r2SCAN ΔSCF on r2SCAN+rVV10 geometries predicts that a surface Hf atom (bonded to 4 O and 2 F, and to F of the adsorbate; 1.0 Å below the adsorbate-free surface's top heavy atom) beside intact adsorbed SiF4 on fluorinated monoclinic HfO2(001), with 7.6 bridging F per nm² (coverage 0.95 per nm²) (remark: its lab check passed, but had no case like this; one of several forms of this termination; the surface is metastable, as it has a lower form; its calibration, in a metal, may not carry over; at best metastable, as a reacted form is lower; less sure for a transition metal in a compound) has a binding energy Eb of the hafnium 4f7/2 level with respect to the vacuum level of the surface without adsorbates (calibrated to one measured line) of 23.44 eV.